Simulation summary

Q: What does r2SCAN give for Al2 Ru1 in I4/mmm (-0.5% [001] uniaxial strain)?
A: The ⟨ε⊥⟩ is 0.135 %.

Task: estimate the HSE06 result for Cd1 Pb3 Se8 Zn4 in P3m1.
Answer: ρ 5.829 g/cm3, average nearest-neighbour interatomic distance 2.605 Å, lattice constant a 4.153 Å, lattice parameter c 31.03 Å and average Pb-site bond length (4 nearest neighbors) 2.948 Å